Formula; Symmetry; Method; Result
Sc2SnP; R-3m; GGA-PBEsol; "elastic tensor component C13 55.56 GPa; elastic tensor component C33 145.4 GPa; elastic tensor component C44 52.17 GPa; isotropic Poisson ratio (VRH) 0.273; polycrystalline longitudinal sound velocity 5.404 km/s; transverse acoustic velocity vT in polycrystalline form 3.021 km/s"
ZrHf2S2Se4; P3m1; rVV10; "elastic tensor component C13 11.36 GPa; elastic tensor component C33 43.06 GPa; elastic tensor component C44 10.61 GPa; isotropic Poisson ratio (VRH) 0.238"
ZnAu2Ti; #123; GGA-PBEsol; "elastic tensor component C13 141.4 GPa; elastic tensor component C33 174.1 GPa; elastic tensor component C44 78.57 GPa; Drude ħω_p (rms average over x, y and z) 6.255 eV; ωp (basal plane) 6.699 eV; direction-averaged ρλ 7.716 10⁻¹⁶ Ω m²"
ThOHCl; #166; HSE06+D3(BJ); "elastic tensor component C13 16.28 GPa; elastic tensor component C33 54.45 GPa; elastic tensor component C44 15.90 GPa; isotropic Poisson ratio (VRH) 0.235"
AlZnCuNi; #99; GGA-PBEsol; "elastic tensor component C13 139.0 GPa; elastic tensor component C33 168.6 GPa; elastic tensor component C44 111.1 GPa; Drude ħω_p (rms average over x, y and z) 7.535 eV; ωp (basal plane) 7.530 eV; free-carrier plasma energy in the c direction 7.544 eV"
Y2SbTe; P4/mmm; HSE; "elastic tensor component C13 16.26 GPa; elastic tensor component C33 171.7 GPa; elastic tensor component C44 24.59 GPa; isotropic Poisson ratio (VRH) 0.254; polycrystalline longitudinal sound velocity 4.421 km/s; transverse acoustic velocity vT in polycrystalline form 2.541 km/s"
Mg2Zn3S4Se; R3m; GGA-PBEsol; "elastic tensor component C13 42.07 GPa; elastic tensor component C33 117.9 GPa; elastic tensor component C44 18.49 GPa; isotropic Poisson ratio (VRH) 0.338; polycrystalline longitudinal sound velocity 5.259 km/s; transverse acoustic velocity vT in polycrystalline form 2.604 km/s"
Ga3V; #139; GGA-PBEsol; "elastic tensor component C13 55.67 GPa; elastic tensor component C33 257.1 GPa; elastic tensor component C44 81.38 GPa; isotropic Poisson ratio (VRH) 0.219; polycrystalline longitudinal sound velocity 5.743 km/s; transverse acoustic velocity vT in polycrystalline form 3.445 km/s"
PdPtFe2; #123; HSE; "elastic tensor component C13 126.5 GPa; elastic tensor component C33 268.3 GPa; elastic tensor component C44 72.02 GPa; largest local magnetic moment (spin contribution) 3.525 μB; isotropic Poisson ratio (VRH) 0.308; polycrystalline longitudinal sound velocity 4.645 km/s"
PtN2O2; #166; rev-vdW-DF2; "elastic tensor component C13 10.62 GPa; elastic tensor component C33 23.95 GPa; elastic tensor component C44 1.82 GPa; isotropic Poisson ratio (VRH) 0.287"
CdCu2I4; #121; GGA-PBEsol; "elastic tensor component C13 15.94 GPa; elastic tensor component C33 26.21 GPa; elastic tensor component C44 12.38 GPa; isotropic Poisson ratio (VRH) 0.296; polycrystalline longitudinal sound velocity 2.495 km/s; transverse acoustic velocity vT in polycrystalline form 1.344 km/s"
BaYIn2; P4/mmm; GGA-PBEsol; "elastic tensor component C13 31.64 GPa; elastic tensor component C33 68.98 GPa; elastic tensor component C44 32.84 GPa; isotropic Poisson ratio (VRH) 0.297"